[r2SCAN meta-GGA] amorphous Al0.65Si0.3Ta0.05O1.7 (remark: a learned potential made the glass): theoretical gap with tail states = 4.262 eV